triclinic Mg4Al3Ru(HPO4)4(PO4)4·8H2O (space group P1) was studied in r2SCAN, where its shear elastic modulus equals 31 GPa and its elastic modulus (E) equals 76 GPa.

Within r2SCAN, Bi4V2O11 (space group P21/c) is found to have a shear elastic modulus of 36 GPa and an elastic modulus (E) of 88 GPa.

hexagonal Cd3 Sc1 (space group P63/mmc) was studied in r2SCAN, where its shear elastic modulus equals 29 GPa and its elastic modulus (E) equals 77 GPa.

orthorhombic Pt3 Si2 (space group Cmcm) was studied in r2SCAN, where its shear elastic modulus equals 66 GPa and its elastic modulus (E) equals 179 GPa.

cubic As4 Ba4 Ge1 (space group P-43n) was studied in r2SCAN+rVV10, where its shear elastic modulus equals 22 GPa and its elastic modulus (E) equals 56 GPa.

Within r2SCAN, wolframite-type scandium tantalate is found to have a shear elastic modulus of 79 GPa and an elastic modulus (E) of 209 GPa.

Within r2SCAN, tetragonal Fe1 Nb4 P1 (space group P4/mcc) is found to have a shear elastic modulus of 93 GPa and an elastic modulus (E) of 240 GPa.

Within r2SCAN+rVV10, PmAgBi2 (space group P4/nmm) is found to have a shear elastic modulus of 29 GPa and an elastic modulus (E) of 77 GPa.

Mg2Al2S5 (space group P-3m1) was studied in r2SCAN+rVV10, where its shear elastic modulus equals 27 GPa and its elastic modulus (E) equals 67 GPa.

Within r2SCAN+rVV10, trigonal Ga1 Sb1 Sn1 (space group P-3m1) is found to have a shear elastic modulus of 28 GPa and an elastic modulus (E) of 71 GPa.

Within r2SCAN, monoclinic Ni3 O8 Sn1 Zn2 (space group C2/m) is found to have a shear elastic modulus of 69 GPa and an elastic modulus (E) of 185 GPa.

Within r2SCAN, orthorhombic Ni4 Si4 Th3 (space group Immm) is found to have a shear elastic modulus of 68 GPa and an elastic modulus (E) of 176 GPa.

Within r2SCAN+D4, orthorhombic Nb1 Te5 (space group Cmcm) is found to have a shear elastic modulus of 8 GPa and an elastic modulus (E) of 22 GPa.

Within r2SCAN, orthorhombic Rh5 Sc6 (space group Immm) is found to have a shear elastic modulus of 49 GPa and an elastic modulus (E) of 130 GPa.

Within r2SCAN, monoclinic Ca2 Ga1 O6 Sb1 (space group P21/c) is found to have a shear elastic modulus of 90 GPa and an elastic modulus (E) of 231 GPa.

Within r2SCAN, rhombohedral K3 O8 Sn1 Tl3 (space group R-3m) is found to have a shear elastic modulus of 34 GPa and an elastic modulus (E) of 89 GPa.

Within r2SCAN+U+rVV10, monoclinic Ca2 Ni1 O6 Te1 (space group P21/c) is found to have a shear elastic modulus of 75 GPa and an elastic modulus (E) of 194 GPa.

Within r2SCAN+rVV10, triclinic C20 F28 Mg1 N2 (space group P-1) is found to have a shear elastic modulus of 7 GPa and an elastic modulus (E) of 19 GPa.

tetragonal F8 Na5 Tl1 (space group I-4) was studied in r2SCAN+rVV10, where its shear elastic modulus equals 25 GPa and its elastic modulus (E) equals 65 GPa.

monoclinic Fe4 Ir3 (space group C2/m) was studied in r2SCAN, where its shear elastic modulus equals 85 GPa and its elastic modulus (E) equals 225 GPa.

triclinic Pd13 Te2 (space group P-1) was studied in r2SCAN, where its shear elastic modulus equals 30 GPa and its elastic modulus (E) equals 85 GPa.

Within r2SCAN+rVV10, NaLi2Sb (space group Fm-3m) is found to have a shear elastic modulus of 27 GPa and an elastic modulus (E) of 63 GPa.

Within r2SCAN, orthorhombic As6 Ba4 Cd3 Li2 (space group Cmcm) is found to have a shear elastic modulus of 31 GPa and an elastic modulus (E) of 76 GPa.

tetragonal Ga5 Pd1 (space group I4/mcm) was studied in PBEsol, where its shear elastic modulus equals 40 GPa and its elastic modulus (E) equals 105 GPa.

cubic Ca1 O6 Os1 Ra2 (space group Fm-3m) was studied in r2SCAN, where its shear elastic modulus equals 60 GPa and its elastic modulus (E) equals 155 GPa.

Within r2SCAN, HgBiSb (space group P3m1) is found to have a shear elastic modulus of 12 GPa and an elastic modulus (E) of 29 GPa.

TaNb3C4 (space group Pm-3m) was studied in r2SCAN+rVV10, where its shear elastic modulus equals 221 GPa and its elastic modulus (E) equals 540 GPa.

Within r2SCAN+rVV10, rhombohedral strontium subnitride (space group R-3m) is found to have a shear elastic modulus of 11 GPa and an elastic modulus (E) of 30 GPa.

Within r2SCAN, orthorhombic Sb1 Sc3 Se2 (space group Immm) is found to have a shear elastic modulus of 46 GPa and an elastic modulus (E) of 116 GPa.

SrSnSb2 (space group R-3m) was studied in r2SCAN+rVV10, where its shear elastic modulus equals 13 GPa and its elastic modulus (E) equals 35 GPa.

Within r2SCAN, monoclinic Al1 Ge24 Pt11 (space group P2/m) is found to have a shear elastic modulus of 57 GPa and an elastic modulus (E) of 146 GPa.

orthorhombic Gd3 O7 Ru1 (space group Cmcm) was studied in r2SCAN+rVV10, where its shear elastic modulus equals 82 GPa and its elastic modulus (E) equals 208 GPa.